- amorphous gallium-zinc oxide (1:1 Ga:Zn), Ga atom (bonded to 5 O; 2.39 Å from the defect) at interstitial H (charge -1; as a hydroxyl; nearest metals Ga at 2.4 Å, Zn at 2.4 Å, Ga at 2.7 Å, Ga at 2.8 Å and Ga at 2.8 Å): r²SCAN (remark: such values missed their lab check; a learned potential made the glass; metals trap two of the electrons, and in HSE06 such forms are almost never as stable as charge +1; includes a lasting rearrangement of the glass) quadrupole coupling C_Q of ⁷¹Ga 20.8 MHz, field-gradient asymmetry η 0.16
- Zn at the coincidence interface of Cu(111) with two sheets of graphene, one solute atom per 0.66 nm², matched at 12:13 surface cells, rotated by 16.1°, graphene strained by -1.5% and -1.5%: RPBE+D4 (remark: the same calculation in r2SCAN missed its lab check; an idealized interface, with no sites tried inside the graphene) Rice-Wang change in the work of separation per solute atom (negative if embrittling) (solute on the graphene fracture surface) 1.47 eV